Computed values

At the PBEsol level, Ca3Zn3BiAs2H3 (space group R3, #146) (remark: without LO-TO splitting) shows a highest-frequency Γ mode without LO–TO splitting of 1316 cm^-1.
At the HSE06 level, Pd3CuAg2 (space group P-3m1, #164) shows a calculated bandgap of 0.00 eV.
According to PBEsol, SnPbSi2O8 (space group Cmm2) has a volume of 10.3 Å3/atom.
At the HSE06 level, InNbF6 (space group Fm-3m, #225) shows a volume of 26.1 Å3/atom.